DFT results

compound; case; functional; remark; result
the reaction SiF3I* → SiF2I* + F* on Si-terminated tetragonal MoSi2(112); -; harmonic transition-state theory on rev-vdW-DF2; "this method missed its lab check on barriers; only an estimate, as no saddle converged"; "decadic logarithm of the forward rate coefficient in s⁻¹ at 200 °C 4.7; decadic logarithm of the forward rate coefficient in s⁻¹ at 300 °C 6.0; decadic logarithm of the forward rate coefficient in s⁻¹ at 400 °C 6.9; log10 of the site-normalized backward rate constant in s⁻¹ at unit coverages, 300 °C -3.5; log10 of the reaction probability per gas-surface collision at 300 °C -7.3"
Ru–TMM bond scission on Ru(0001) (Ru(TMM)(CO)2* → Ru(CO)2* + TMM*); tmm: trimethylenemethane; harmonic transition-state theory on optB88-vdW//rev-vdW-DF2; "the same calculation in rev-vdW-DF2 missed its lab check on barriers; the saddle has no imaginary mode on a rigid slab"; "decadic logarithm of the forward rate coefficient in s⁻¹ at 200 °C 6.4; decadic logarithm of the forward rate coefficient in s⁻¹ at 300 °C 7.5; decadic logarithm of the forward rate coefficient in s⁻¹ at 400 °C 8.3; log10 of the site-normalized backward rate constant in s⁻¹ at unit coverages, 300 °C 4.9"